compound	symmetry	case	method	remark	result	observed
orthorhombic BFN2Sr2	Pnma	aluminum substitutional on boron (Al_B), doped with 25% aluminum	r²SCAN+D3(BJ)	-	theoretical largest E_g near the Fermi energy 1.976 eV; theoretical HOMO-LUMO energy gap ΔE_HL 1.976 eV	-
rutile O2Sn	P42/mnm	-	WC	-	theoretical largest E_g near the Fermi energy 0.934 eV; theoretical HOMO-LUMO energy gap ΔE_HL 0.934 eV	band gap = 3.6 eV (bulk)
trigonal Cd4S3Te3Zn2	P3m1	mercury substitutional on cadmium (Hg_Cd) (site 2 of 4), substituted fraction x = 1/12	HSE12	-	theoretical largest E_g near the Fermi energy 1.169 eV; theoretical HOMO-LUMO energy gap ΔE_HL 1.169 eV	-
monoclinic ordered Hf0.5Zr0.5SSe	P2/m	-	HSE06+D3(BJ)	-	theoretical largest E_g near the Fermi energy 1.164 eV; theoretical HOMO-LUMO energy gap ΔE_HL 1.164 eV	-
trigonal PtS3TeZr	P3m1	-	evGW0@r²SCAN	doubtful	theoretical largest E_g near the Fermi energy 0.735 eV; theoretical HOMO-LUMO energy gap ΔE_HL 0.735 eV	-
rhombohedral CsF3Sr	R-3c	-	AK13	-	theoretical largest E_g near the Fermi energy 9.947 eV; theoretical HOMO-LUMO energy gap ΔE_HL 9.947 eV	-
KMgCl3	P4/mbm	-	r2SCAN	-	theoretical largest E_g near the Fermi energy 5.466 eV; theoretical HOMO-LUMO energy gap ΔE_HL 5.466 eV	-
Ga2Al5N7	Imm2	C substituting for N (site 2 of 4), 2.86% C	r2SCAN	-	theoretical largest E_g near the Fermi energy 2.569 eV; theoretical HOMO-LUMO energy gap ΔE_HL 0.872 eV	-
monoclinic MnO4Ti	P21/c	-	OFR2	-	theoretical largest E_g near the Fermi energy 0.888 eV; theoretical HOMO-LUMO energy gap ΔE_HL 0.888 eV	-
Cs2Cu2ZrTe4	C222	Hf substituting for Zr, 1 in 4	HISS	-	theoretical largest E_g near the Fermi energy 2.211 eV; theoretical HOMO-LUMO energy gap ΔE_HL 2.211 eV	-
triclinic BCrF6In	P1	oxygen substitutional on fluorine (O_F) (site 4 of 6), doped with 4.17% oxygen	r2SCAN	-	theoretical largest E_g near the Fermi energy 0.945 eV; theoretical HOMO-LUMO energy gap ΔE_HL 0.180 eV	-
orthorhombic AcO3Sc	Imma	strontium substitutional on actinium (Sr_Ac), substituted fraction x = 1/8	HISS	-	theoretical largest E_g near the Fermi energy 6.515 eV; theoretical HOMO-LUMO energy gap ΔE_HL 0.000 eV; M_tot per cell 1 Bohr magnetons; maximum local spin moment 0.114 Bohr magnetons	-